Calculated properties

When Ir_Al in cubic Al3InP4 in P-43m, cubic (alloy with an ordered atomic arrangement) is calculated with r2SCAN (remark: this charge state isn't settled), the distance from the Ir atom to its nearest neighbour, P (charge 0) is 2.31 Å, the displacement of the Ir atom from the lattice site (charge 0) is 0.07 Å, the distance from the Ir atom to its nearest neighbour, P (charge -1) is 2.32 Å, the displacement of the Ir atom from the lattice site (charge -1) is 0.11 Å, the distance from the Ir atom to its nearest neighbour, P (charge -2) is 2.32 Å and the displacement of the Ir atom from the lattice site (charge -2) is 0.09 Å.
When Si_Al–Ga_Al in wurtzite AlN in P6_3mc, hexagonal (charge +1, atom: Si with 4 N at 1.77 to 1.78 Å, part of the defect) is calculated with r2SCAN, the Bader charge of Si (ground state) is 3.05 e.
When an O atom (bonded to 3 In at 2.07 to 2.14 Å) (the lower in coupling of 2 such) in amorphous oxide of In and Ga in the atomic ratio 3:1 (quenched sample no. 5, free of defects) is calculated with r2SCAN with semicore states (remark: such values missed their lab check; a learned potential made the glass), the quadrupole coupling C_Q of ¹⁷O is 3.04 MHz.
We ran PBEsol on HSE06 geometries on Sr_Hf–Sc_Hf in ZrHfO4 in Pc, monoclinic (polar orthorhombic phase, Hf and Zr in alternate (001) planes, charge 0, spin 1/2, about C1 symmetry, nucleus: Sr with 8 O at 2.32 to 3.12 Å, part of the defect, 2.32 Å from the atom with the most spin) (remark: a lower, rearranged state exists; the isotropic part lacks core polarization) and found that its isotropic ⁸⁷Sr hyperfine coupling a is -14.0 MHz and its axial ⁸⁷Sr hyperfine coupling b (A∥ = a + 2b) is -7.68 MHz.
When Cp adsorbed on Ni/Si-terminated NiSi(111) precovered with 10.4 O per nm² (1.16 nm² cell) is calculated with rev-vdW-DF2 (remark: this method missed its lab check on clean surfaces; the layer has a lower arrangement that the search missed; the search may have missed a lower arrangement of the layer; may include a further rebuilding of the surface), the formation energy (against CH4(g) and H2(g)) is 5.45 eV and the change in adsorption energy from the clean surface (positive if weaker) is 1.17 eV.
When the etch step *RhF3 + *F → RhF4(g) (the Rh is an adatom, and takes F from the terrace) on Rh(111) with a terrace F coverage of 1.0 nm⁻² (A = 0.99 nm² per surface cell) is calculated with r2SCAN+rVV10 (remark: not checked against measurements; r2SCAN+rVV10's magnetism here may be an artefact; the initial surface has a lower form; the open-shell product is less sure), the reaction energy (to the separated products) is 3.98 eV.
When an O atom (neighbours Zn at 1.85 Å (which has 3 O), Zn at 2.01 Å (4 O), Zn at 2.07 Å (4 O), In at 2.09 Å (5 O); 3.67 Å from the defect) at an O vacancy (charge +2; the missing O was bonded to 1 In and 2 Zn; nearest metals Zn at 2.0 Å, In at 2.1 Å, Zn at 2.4 Å, Zn at 3.4 Å and Zn at 3.4 Å) in amorphous oxide of In and Zn in the atomic ratio 1:1 is calculated with r2SCAN ΔSCF (remark: not checked against measurements; a learned potential made the glass; includes a lasting rearrangement of the glass; without the cell's charged background, about 0.2 eV higher per unit of positive charge), the core-level O 1s binding-energy shift (relative to its element's mean in the defect-free film) is 0.66 eV.
When a polar Pca2_1 Hf0.5Zr0.5O2(001) slab between the (110) faces of two palladium electrodes shorted together (8 cation planes thick, ordered alloy, fcc Pd strained to fit the film, abrupt single-domain model, polarization counted from cubic fluorite, polarized from bottom to top, with one O moved from the film's outermost layer into the electrode at the bottom interface, one per 79 Å², neutral cell, planes counted from the interface that the polarization points away from) is calculated with r2SCAN+rVV10 (remark: not checked against measurements; an electrode reconstructed; the defect may be spread over several sites), the defect-induced band shift relative to the Fermi level in cation plane 1 is -0.30 eV, the defect-induced band shift relative to the Fermi level in cation plane 2 is -0.45 eV, the defect-induced band shift relative to the Fermi level in cation plane 3 is -0.40 eV, the defect-induced band shift relative to the Fermi level in cation plane 4 is -0.29 eV, the defect-induced band shift relative to the Fermi level in cation plane 5 is -0.20 eV and the defect-induced band shift relative to the Fermi level in cation plane 6 is -0.12 eV.
When the band of the N-H stretch of hydrogen-bonded NH2 bonded to Hf and Si (one mode per cell) at the reacting site after the step N-H* + HfCl4 → N-HfCl3* + HCl on β-Si3N4(10-10) with 4.5 NH2/nm² and 4.5 NH/nm² (A_cell = 1.3 nm²) is calculated with PBEsol (remark: not checked against measurements; the product may have lower forms; rough, from few k-points), the infrared intensity (per cell, summed over both in-plane directions) is 2000 km/mol.
When an O atom (bonded to 3 Ga; 3.46 Å from the defect) at an O vacancy holding one H (charge +1; as H on metal; the missing O was bonded to 3 Ga; nearest metals Ga at 1.7 Å, Ga at 1.8 Å, Ga at 2.6 Å, Ga at 3.3 Å and Ga at 3.4 Å) in amorphous oxide of Ga and Zn in the atomic ratio 5:1 is calculated with HSE06 on r2SCAN geometries (remark: such values missed their lab check; a learned potential made the glass; includes a lasting rearrangement of the glass), the quadrupole coupling C_Q of ¹⁷O is 4.47 MHz.
When an ordered monolayer of the phosphonic acid C12H27O3P (R-PO(OH)2 → RPO3H* + H*, R = dodecyl, H* on a surface anion) on bare β-Ga2O3(010) (molecules packed at 2.91 per nm², 2 to a cell) is calculated with BEEF-vdW on rev-vdW-DF2 geometries (remark: this kind of calculation missed its lab check; such changes were mostly too negative; protons moved, so the layer isn't quite the equation's product; includes a rearrangement of the surface), the change in work function on coating (the step in the vacuum level, with no band bending) is -0.80 eV.
We ran rev-vdW-DF2 on Al(EtCp) adsorbed on Al/Ru-terminated RuAl(110) (remark: this method missed its lab check) and found that its adsorption energy (negative if bound) is -3.23 eV and its formation energy (against Al(s), CH4(g) and H2(g)) is 4.63 eV.
We ran HSE06 on Ir on Mg's site in MgZn3Se4 in P-43m (an ordered alloy) and found that its distance from the Ir atom to its nearest neighbour, Se (charge +2) is 2.38 Å, its displacement of the Ir atom from the lattice site (charge +2) is 0.11 Å, its distance from the Ir atom to its nearest neighbour, Se (charge +1) is 2.42 Å, its displacement of the Ir atom from the lattice site (charge +1) is 0.01 Å, its distance from the Ir atom to its nearest neighbour, Se (charge 0) is 2.48 Å and its displacement of the Ir atom from the lattice site (charge 0) is 0.00 Å.
When H_i–Al_Zr in monoclinic ZrO2 (charge -1, spin 1/2, about C1 symmetry, nucleus: Zr with 7 O at 2.05 to 2.30 Å, 5.79 Å from the atom with the most spin) is calculated with HSE06 (remark: hardly checked against measurements for such a metal; this charge is never the stable one; much of the isotropic part may be the PAW potential's error; the isotropic part is numerically unsure by about 3 MHz; the orbital term is left out, and may be large; the isotropic part lacks core polarization), the principal ⁹¹Zr hyperfine value (smallest in size) is -5.28 MHz, the principal ⁹¹Zr hyperfine value (middle in size) is -6.27 MHz and the principal ⁹¹Zr hyperfine value (largest in size) is -6.63 MHz.
We ran LAK on r2SCAN geometries on P-4m2 InAlP2 with 6.8×10²⁰ Si atoms/cm³ occupying 6.25% of the Al positions (long-range-ordered alloy, regularly spaced neutral dopants, constrained to the pristine r2SCAN cell, no SO coupling) (remark: not checked against measurements) and found that its shift of the valence band edge on doping (aligned at the host's cores) is -0.028 eV, its spectral weight kept by the valence band edge is 99 %, its share of the valence band edge on Si is 0.3 %, its shift of the conduction band edge on doping (aligned at the host's cores) is -0.049 eV, its spectral weight kept by the conduction band edge is 97 % and its share of the conduction band edge on Si is 3.3 %.
When Be_Al in cubic Al8SbAs7 in F-43m, cubic (ordered alloy, 16e site, 3 As + 1 Sb neighbours at a mean 2.49 Å) is calculated with r2SCAN with HSE06 band edges (remark: this method missed its lab check), the highest stable charge is 0.00 e and the lowest stable charge is -1 e.
When gaseous IrO(Me-amd)(CO) (Me-amd: N,N'-dimethylacetamidinate) is calculated with ωB97X-D3(BJ), the dipole moment is 5.66 D.
We ran PBEsol on HSE06 geometries on an O vacancy with added F (charge 0; spin moment 1 μB; 1.0 Å into the amorphous SiO2 from the interface at the Si face (0001) of 4H-SiC; nearest its centre are F at 0.1 Å, Si at 1.7 Å and Si at 2.2 Å) in a stack of SiO2 on the polar faces of 4H-SiC (remark: atoms' shifts narrowly missed their lab check; one small model of the interface) and found that its initial-state O 1s binding-energy shift caused by the defect (one atom 3.1 Å from the defect's centre) is 0.08 eV, its initial-state C 1s binding-energy shift caused by the defect (one atom 3.1 Å from the defect's centre) is 0.14 eV, its initial-state O 1s binding-energy shift caused by the defect (one atom 3.2 Å from the defect's centre) is 0.08 eV, its initial-state O 1s binding-energy shift caused by the defect (mean over 2 atoms 3.3 Å from the defect's centre) is 0.08 eV, its initial-state Si 2p binding-energy shift caused by the defect (one atom 3.4 Å from the defect's centre) is 0.05 eV and its initial-state Si 2p binding-energy shift caused by the defect (mean over 2 atoms 3.5 Å from the defect's centre) is 0.03 eV.
We ran r2SCAN on an O atom (bonded to 2 Ga and 2 Zn; to 2 Ga and 1 Zn without the defect; 3.80 Å from the defect) at an O vacancy (charge +2; the missing O was bonded to 2 In, 1 Ga and 1 Zn; nearest metals Zn at 2.2 Å, In at 2.3 Å, In at 2.3 Å, Ga at 2.9 Å and Ga at 3.2 Å) in amorphous In-Ga-Zn oxide (In:Ga:Zn = 1:3:2) (remark: such values missed their lab check; a learned potential made the glass) and found that its quadrupole coupling C_Q of ¹⁷O is 1.65 MHz and its field-gradient asymmetry η is 0.83.
We ran LAK on r2SCAN geometries on an O atom (bonded to 3 Ga at 1.86 to 1.96 Å) in amorphous oxide of Ga and Zn in the atomic ratio 2:1 (quenched sample no. 4, free of defects) (remark: such values missed their lab check; a learned potential made the glass) and found that its quadrupole coupling C_Q of ¹⁷O is 4.89 MHz.
When a Ga atom (bonded to 5 O; 3.28 Å from the defect) at an O vacancy holding one H (charge -1; as H on metal; the missing O was bonded to 3 Ga; nearest metals Ga at 1.9 Å, Ga at 2.1 Å, Ga at 2.4 Å, Ga at 2.7 Å and Ga at 3.4 Å) in amorphous oxide of In and Ga in the atomic ratio 1:2 is calculated with r2SCAN (remark: not checked against measurements; a learned potential made the glass; it may ionize in a larger cell; metals trap two of the electrons, and in HSE06 such forms are almost never as stable as charge +1; without the cell's charged background, about 0.2 eV higher per unit of positive charge; with the core hole its sign may differ), the initial-state Ga 1s binding-energy shift (relative to its element's mean in the defect-free film) is 0.11 eV and the initial-state Ga 1s binding-energy shift (relative to the same atom without the defect) is 0.00 eV.
We ran HSE06 on Al on Mg's site next to Li on Mg's site in MgO in Fm-3m (in its lowest form at each charge) (remark: not checked against measurements) and found that its transition level above valence band (+1/0) is 0.06 eV, its pressure coefficient of the transition level's height above the valence band (+1/0) is -9 meV/GPa and its pressure coefficient of the transition level's depth below the conduction band (+1/0) is 73 meV/GPa.
We ran HSE06 on a V_O + NH complex near the a-Al2O3/a-SiO2 interface (d_int = 0.6 Å (in a-Al2O3, from interface #1)) (remark: one site in one model) and found that its net spin moment (charge state +1) is 1 μB and its largest Hirshfeld spin of one atom, on N (charge state +1) is 0.74 μB.
We ran rev-vdW-DF2 on substitutional H at the Mo site 1.7 Å below the Si-terminated (10-11) surface of hexagonal MoSi2 (H off-centre in the vacancy, vacancy formation energy included) (remark: metastable, as the impurity lies lower away from the site) and found that its height of H above the clean surface's top atoms is -0.73 Å, its displacement of H from the lattice site is 1.98 Å, its distance from H to the nearest Mo is 1.80 Å, its distance from H to the nearest Si is 1.87 Å, its Bader charge of H is -0.36 e and its largest displacement of a host atom is 0.28 Å.